DFT results

[PET-OMAD-S (machine-learned potential)] Sc4PTeSeS [P2/m, monoclinic]: shear modulus (VRH average) = 56.93 GPa, Young's modulus (Voigt–Reuss–Hill average) = 140.7 GPa, Poisson's ratio ν_H in the Hill approximation = 0.235, longitudinal wave speed c_L in a polycrystal = 5.897 km/s, polycrystalline transverse sound velocity = 3.469 km/s, Debye temperature from elastic constants = 423.7 K